## fcc Cu Σ33(714)/[11-2] symmetric tilt boundary
PBEsol results
remark: not checked against measurements
work of separation: 3.10 J/m²

## Σ43 (335)[1-10] symmetric tilt grain boundary in fcc Rh
r²SCAN results
remark: not checked against measurements; a lower structure may exist; may depend on the cell's size
work of separation: 3.88 J/m²